Calculations on the V_Ta–Br complex in tantalum carbide (Fm3̄m, #225) (Br surrounded by 5 Ta and 9 C, with matrix C pushed off the regular sites) with RPBE on rescaled r2SCAN geometries (remark: not checked against measurements; the small cell strains the interstitial, raising its energy) yield an Eb of interstitial Br to the vacancy (no ZPE, Eb > 0 for attraction) of 5.00 eV and a trapping energy of interstitial bromine at the vacancy (positive if trapping is favourable, including r2SCAN zero-point energy) of 5.00 eV.